| crystal | space group | case | functional | remark | result | expt. |
|---|---|---|---|---|---|---|
| hexagonal potassium fluoride | P6_3/mmc, no. 194 | - | r2SCAN meta-GGA | - | shear modulus 17 GPa; Young's modulus 44 GPa | KF (Fm-3m): shear modulus 16 GPa, Young's modulus 41 GPa |
| tetragonal Ba2O5PdTi | P4/mmm, no. 123 | - | r2SCAN+rVV10 | - | volume 14.0 Å³/atom | - |
| triclinic gadolinium metaborate | P-1, no. 2 | - | r2SCAN meta-GGA | - | shear modulus 34 GPa; Young's modulus 85 GPa | - |
| orthorhombic F8SnV | Pmna, no. 53 | - | r2SCAN+U+rVV10 | - | volume 12.8 Å³/atom | - |
| tetragonal Ga2In2Te9Tl2 | P-4, no. 81 | - | r2SCAN+rVV10 | - | shear modulus 16 GPa; Young's modulus 39 GPa | - |
| NbOF | P63mc | - | a fit to the RPA's screening (on r2SCAN's bands) | - | inverse range of the screening 1.38 Å⁻¹ | - |
| GeB5As4 | I-4 | - | r2SCAN meta-GGA | - | magnetic moment 0.00 μB/atom | - |
| monoclinic LaMoO4 | C2/c, no. 15 | - | r2SCAN+U | - | calculated Kane energy of the transition across the least direct gap 0.00 eV; calculated height of the onset of absorption above the band gap 0.74 eV; birefringence at 589 nm 0.201; refractive index at 589 nm 2.38 | - |
| hexagonal Be4HfZr | P6/mmm, no. 191 | - | GGA-PBEsol | - | magnetic moment 0.00 μB/atom | - |
| trigonal Be3FeMo2Ta6 | P-3m1, no. 164 | - | r2SCAN meta-GGA | - | largest atomic moment 2.16 μB; magnetisation 0.00 T; size of the spin polarisation at Fermi level 0.00 %; lead of parallel spins over the best other order -31 meV per magnetic atom | - |
| Ag7HgZrTa7O24 | R3 | - | r2SCANh | - | static dielectric constant 83.8 | - |
| tetragonal Ag3AuGa2In2Te8 | P-4, no. 81 | - | AMSET without the carriers' screening of phonons (r2SCAN's bands fitted to HSE06's, with spin-orbit coupling) | - | mobility of holes at 900 K by AMSET 30 cm²/(V s); peak power factor with holes at 900 K by AMSET 16.7 μW/(cm K²); Seebeck coefficient with 10¹⁹ holes per cm³ at 900 K by AMSET 397 μV/K; peak figure of merit with holes at 900 K for an assumed lattice 0.97; mobility of holes at 900 K by AMSET along the second-best axis 29 cm²/(V s); rate at which polar phonons scatter holes in the pure crystal at 900 K 95.5 per ps | - |
| orthorhombic Bi2FO3 | Amm2, no. 38 | - | r2SCAN+rVV10 | - | plasma frequency along a 2.18 eV; plasma frequency along b 2.70 eV; plasma frequency along c 2.27 eV; highest plasma frequency of any direction 2.70 eV | - |
| rhombohedral Au3Ba3InO6 | R-3m, no. 166 | - | TASK | - | calculated excess of the least direct gap over the band gap in TASK 0.25 eV | - |
| Sc7Ti4N12 | P-1 | (1-10) surface | GGA-PBEsol | - | work function 3.72 eV | - |
| rhombohedral Ba4Bi3CdO12 | R-3c, no. 167 | wavelength: 555, thickness: 200 | r2SCAN meta-GGA | - | redness a* 0.00; yellowness b* 1; chroma C* 1; share of sunlight that a flat surface absorbs 80 %; transmittance of daylight through a film 200 nm thick 11 %; width of the hyperbolic range of photon energy 0.00 eV | - |
| Ni3Be3P | R3m | - | r2SCAN meta-GGA | - | formation energy -0.42 eV/atom | - |
| monoclinic CaNb4O8 | Cm, no. 8 | - | r2SCAN meta-GGA | - | bulk modulus 177 GPa | - |
| tetragonal Pt2SSe | P-4m2, no. 115 | - | r2SCAN meta-GGA | - | lattice thermal conductivity along a at 300 K by the Boltzmann equation in r2SCAN 51.55 W/(m K); lattice thermal conductivity along b at 300 K by the Boltzmann equation in r2SCAN 51.55 W/(m K); lattice thermal conductivity along c at 300 K by the Boltzmann equation in r2SCAN 43.54 W/(m K); free path beyond which half of the heat is carried at 300 K by the Boltzmann equation in r2SCAN 225.0 nm; mean lattice thermal conductivity with one isotope of each element at 300 K by the Boltzmann equation in r2SCAN 49.90 W/(m K); share of the heat-carrying phonons' scattering that is by four-phonon collisions at 300 K by the Boltzmann equation in r2SCAN 8.8 % | - |
| trigonal AgGeTe3Tm | P3m1, no. 156 | carriers: holes | PBEsol, with the gap widened to HSE06's | 4f levels left out | electronic permittivity with the gap widened to HSE06's 15.7; static permittivity with the gap widened to HSE06's 43.3 | - |
| tetragonal Cu2O4W | I4_1/amd, no. 141 | - | Meep, on r2SCAN+U with the gap of HSE06 | - | wire-grid extinction ratio at 193 nm 21.8 dB; wire-grid transmittance at 193 nm 35 % | - |
| tetragonal MgSb2 | I4_122, no. 98 | temperature: 300, mass of: Mg, mass: 112.4 | Boltzmann equation in r2SCAN+rVV10, with Mg's mass set to 112.4 | - | share of the lattice thermal conductivity that is tunnelling between modes at 300 K by the Boltzmann equation in r2SCAN, with one element's mass changed 3.14 %; share of the heat-carrying phonons' scattering that is by four-phonon collisions at 300 K by the Boltzmann equation in r2SCAN, with one element's mass changed 9.4 %; free path beyond which half of the heat is carried at 300 K by the Boltzmann equation in r2SCAN, with one element's mass changed 46.7 nm; lattice thermal conductivity along a at 300 K by the Boltzmann equation in r2SCAN, with one element's mass changed 1.79 W/(m K); lattice thermal conductivity along b at 300 K by the Boltzmann equation in r2SCAN, with one element's mass changed 1.79 W/(m K); lattice thermal conductivity along c at 300 K by the Boltzmann equation in r2SCAN, with one element's mass changed 2.74 W/(m K) | - |
| tetragonal AlMo10Re3 | P4/mmm, no. 123 | - | r2SCAN meta-GGA | - | formation energy -0.04 eV/atom | - |
| CaMnO3 | Pnma | - | r2SCAN+U with independent particles and r2SCAN+U's gap, where absorption reaches 1 per μm | by direct transitions alone, 0.09 eV above the indirect gap | photon energy at which absorption reaches 1 per μm 1.65 eV | - |
| triclinic Cl6Sn2Zn | P1, no. 1 | - | r2SCAN meta-GGA | - | magnetic moment 0.00 μB/atom | - |
| tetragonal Ba3S3Sn2 | I4/mmm, no. 139 | - | r2SCAN+rVV10 | - | formation energy -1.63 eV/atom | - |
| cubic Cs4HfSe4 | P-43n, no. 218 | - | r2SCAN+rVV10 | - | formation energy -1.56 eV/atom | - |
| rhombohedral perovskite lanthanum aluminium oxide | - | - | r2SCAN meta-GGA | - | calculated band gap 4.39 eV | band gap 5.6 eV (perovskite) |
| orthorhombic LiNa2Nb2O6Ta | Cmcm, no. 63 | (001) surface plane | r2SCAN meta-GGA | may be polar | surface energy 1.93 J/m2 | - |
| TaC | P63/mmc | - | GGA-PBEsol | - | lowest plasma frequency of any direction 3.18 eV; highest plasma frequency of any direction 3.22 eV; plasma frequency along a 3.18 eV; plasma frequency along b 3.18 eV; plasma frequency along c 3.22 eV; root-mean-square Fermi velocity 4.81 10⁵ m/s | - |
| tetragonal TlInSe2 | I4/mcm | - | r2SCAN+rVV10 | - | formation energy -0.67 eV/atom | - |
| CaYOs4 | P63mc | gap: HSE06 | PBEsol, with independent particles | - | thickness for an optical density of 3 at 193 nm 52 nm; film's refractive index n at 193 nm 1.40; film's extinction coefficient k at 193 nm 2.09 | - |